HSE06+D3 predicts that SiCl₃ in R-3, No. 148 (at 0.5 GPa) has a computed bandgap energy of 6.33 eV. r2SCAN+SOC gives Al₄CuMn₃ in Pmmm, No. 47 ((001) plane strained biaxially by +2.4%) a computed bandgap energy of 0.00 eV. HSE predicts that Ir₂Sb₃N in P2₁, No. 4 has a computed bandgap energy of 0.00 eV. r²SCAN gives PbSc₂Sb in Cmcm, No. 63 a computed bandgap energy of 0.00 eV. HSE gives Fe₂LaC₂ in I4/mmm, No. 139 a computed bandgap energy of 0.00 eV. HSE06+D3(BJ) gives AsFCl2 in Cm a computed bandgap energy of 4.71 eV. r2SCAN+D3(BJ) gives C4H12F4O2Se2Sn2 in P-1 (at 0.5 GPa) a computed bandgap energy of 3.98 eV. HSE predicts that okayamalite (Ca₂B₂SiO₇) has a computed bandgap energy of 7.70 eV. GGA-PBEsol gives HgBaKSb in P-43m, No. 215 a computed bandgap energy of 0.80 eV. PBE0 gives PtAg₂I₃Br in Amm2, No. 38 (keeping the K₂PtI₃Br lattice) a computed bandgap energy of 2.04 eV. HSE06+D3 predicts that C₂H₁₀BN in P2₁/c, No. 14 has a computed bandgap energy of 7.75 eV. HSE12 predicts that SnIn₇Pt₄Rh₂ in Pm, No. 6 (+1.6% [100] uniaxial strain, lateral dimensions fixed) has a computed bandgap energy of 0.00 eV.